First-principles data

compound & case & theory & breaking Co-N bond distance at the TS [Å] & forming N-H bond distance at the TS [Å] & ν$_{imag}$ of the transition state (magnitude, slab frozen) [1/cm] & net charge on the adsorbate at the saddle point (Bader partitioning) [e] & ΔE$_{ZPE}$‡ for the forward reaction [eV] \\
\hline
reaction Co(Me-amd)2* + H* → Co(Me-amd)* + HMe-amd* on Si-terminated CoSi2(111) & HMe-amd: N,N'-dimethylacetamidine, Me-amd: N,N'-dimethylacetamidinate & rev-vdW-DF2 & 2.16 & 1.38 & 1021 & -0.90 & -0.07 \\